Q: What does r2SCAN+rVV10 give for GdBrF2 in R-3m?
A: The atomic volume is 18.0 Å3/atom.

Q: What does r²SCAN give for Mn4GeSe8 in F-43m?
A: The enthalpy of formation is -0.62 eV per atom.